According to PBEsol, trigonal Hf3 In1 O12 Rb4 Sb1 (P3m1) has an average volume per atom of 14 Å^3/atom.